Simulation summary

## HfMn6Sn6 in P6/mmm, NM calculation
LDA results
remark: doubtful
electronic density of states near the Fermi level (within about 0.4 eV): 1.752 states/eV per atom

## TiNbN2 in C2/m, -2% biaxial strain in the (001) plane
GGA-PBEsol results
electronic density of states near the Fermi level (within about 0.4 eV): 0.420 states/eV per atom
energy difference ΔE with respect to the unstrained lattice: 14.12 meV/atom
mean in-plane stress σ∥ (positive = tensile): -11.41 GPa

## MoS2Te6W3 in Pm, at 4 GPa
vdW-DF-cx results
electronic density of states near the Fermi level (within about 0.4 eV): 0.311 states/eV per atom

## CHfMo in Pnma
GGA-PBEsol results
electronic density of states near the Fermi level (within about 0.4 eV): 0.515 states/eV per atom

## C4Si7Sn in P3m1
LDA results
electronic density of states near the Fermi level (within about 0.4 eV): 0.215 states/eV per atom

## Fe5ZnO8 in F-43m
GGA-PBEsol results
remark: doubtful
electronic density of states near the Fermi level (within about 0.4 eV): 0.613 states/eV per atom

## Au4Cu3PdSn4 in C2/m, uniaxial [010] strain of -0.8%
WC results
electronic density of states near the Fermi level (within about 0.4 eV): 0.352 states/eV per atom

## S5TaV in Pmm2, at 6 GPa
GGA-PBE results
remark: doubtful
electronic density of states near the Fermi level (within about 0.4 eV): 0.579 states/eV per atom
spin polarisation near the Fermi level: 33.47 %
largest local magnetic moment (spin contribution): 1.112 μB

## Al2Ga3InSb6 in Cm
GGA-PBEsol results
electronic density of states near the Fermi level (within about 0.4 eV): 0.398 states/eV per atom

## AuCu7In4 in P-3m1
SCAN results
electronic density of states near the Fermi level (within about 0.4 eV): 0.217 states/eV per atom

## Nb2Si8TaZr in C222, +1.2% (001) biaxial strain
r²SCAN results
electronic density of states near the Fermi level (within about 0.4 eV): 0.281 states/eV per atom
energy difference ΔE with respect to the unstrained lattice: 6.057 meV/atom
mean in-plane stress σ∥ (positive = tensile): 5.362 GPa

## Co3Ni2Si10 in Immm
revPBE results
remark: doubtful: the k-mesh, or the interpolation on it, may be too coarse
electronic density of states near the Fermi level (within about 0.4 eV): 0.217 states/eV per atom

## IrMoO9W in P4mm, at 12 GPa
LDA results
remark: doubtful: the average over energy may be far from the value at the Fermi level itself, and can even change the other way
electronic density of states near the Fermi level (within about 0.4 eV): 0.267 states/eV per atom

## Al2Cu9Ru in P-3m1
r²SCAN results
electronic density of states near the Fermi level (within about 0.4 eV): 0.455 states/eV per atom

## cadmium selenide in Fm-3m, Pmmn before relaxation
PBE+D4 results
remark: doubtful
electronic density of states near the Fermi level (within about 0.4 eV): 0.170 states/eV per atom

## WMoN2 in P-6m2, +1.2% biaxial strain in the (0001) plane
GGA-PBEsol results
electronic density of states near the Fermi level (within about 0.4 eV): 0.452 states/eV per atom
energy difference ΔE with respect to the unstrained lattice: 5.899 meV/atom
mean in-plane stress σ∥ (positive = tensile): 8.716 GPa

## Ag5O6Pb2 in P-31m, (11-20) biaxial strain, ε∥ = -1.5%, ε⊥ = 0
GGA-PBE results
electronic density of states near the Fermi level (within about 0.4 eV): 0.111 states/eV per atom
energy difference ΔE with respect to the unstrained lattice: 5.459 meV/atom
mean in-plane stress σ∥ (positive = tensile): -3.472 GPa

## CaMg in R-3m, ordered R-3m structure
GGA-PBEsol results
electronic density of states near the Fermi level (within about 0.4 eV): 0.949 states/eV per atom

## AlC2W3 in P63/mmc, +0.75% (0001) biaxial strain
GGA-PBE results
electronic density of states near the Fermi level (within about 0.4 eV): 0.605 states/eV per atom

## Se8Sn3W in P-3m1
LDA results
electronic density of states near the Fermi level (within about 0.4 eV): 0.320 states/eV per atom

## O8Ta3W in Pmmm, uniaxial [100] strain of +1.6%
GGA-PBE results
electronic density of states near the Fermi level (within about 0.4 eV): 0.464 states/eV per atom
energy difference ΔE with respect to the unstrained lattice: 2.609 meV/atom
σ (uniaxial, tension positive): 4.274 GPa

## ClIn4La3 in I4/mcm
r²SCAN+rVV10 results
electronic density of states near the Fermi level (within about 0.4 eV): 0.366 states/eV per atom

## ZrNi6Ge3Si3 in P-6m2
GGA-PBE results
electronic density of states near the Fermi level (within about 0.4 eV): 0.610 states/eV per atom

## Hf3N2Zr in Cc
GGA-PBE results
electronic density of states near the Fermi level (within about 0.4 eV): 0.437 states/eV per atom
total energy with respect to the Amm2-ordered phase: -0.184 meV/atom

## Ge7Mo4Si in Pm, -0.5% (001) biaxial strain
r²SCAN results
electronic density of states near the Fermi level (within about 0.4 eV): 0.119 states/eV per atom
energy difference ΔE with respect to the unstrained lattice: 0.914 meV/atom
mean in-plane stress σ∥ (positive = tensile): -1.882 GPa

## RuCoNi2Si8 in P4mm
optB88-vdW results
electronic density of states near the Fermi level (within about 0.4 eV): 0.297 states/eV per atom

## CrMo7N8 in Cm, -1% (001) biaxial strain
GGA-PBE results
electronic density of states near the Fermi level (within about 0.4 eV): 0.450 states/eV per atom
energy difference ΔE with respect to the unstrained lattice: 3.354 meV/atom
mean in-plane stress σ∥ (positive = tensile): -5.510 GPa

## N3NbTa2 in P-62m, (0001) biaxial strain, ε∥ = -1.5%, ε⊥ = 0
GGA-PBEsol results
electronic density of states near the Fermi level (within about 0.4 eV): 0.076 states/eV per atom
energy difference ΔE with respect to the unstrained lattice: 13.52 meV/atom
mean in-plane stress σ∥ (positive = tensile): -14.12 GPa

## Al6NbTa in C2/m, +2.4% (001) biaxial strain
GGA-PBEsol results
electronic density of states near the Fermi level (within about 0.4 eV): 0.188 states/eV per atom
energy difference ΔE with respect to the unstrained lattice: 15.09 meV/atom
mean in-plane stress σ∥ (positive = tensile): 6.330 GPa

## ZrTaWC3 in P-3m1
GGA-PBEsol results
electronic density of states near the Fermi level (within about 0.4 eV): 0.326 states/eV per atom

## NbO4Ta in Pmmm, uniaxial [010] strain of -2.4%
GGA-PBEsol results
electronic density of states near the Fermi level (within about 0.4 eV): 0.462 states/eV per atom
σ (uniaxial, tension positive): -10.83 GPa

## KOs2S6 in Fd-3m, at 8 GPa
GGA-PBEsol results
electronic density of states near the Fermi level (within about 0.4 eV): 0.775 states/eV per atom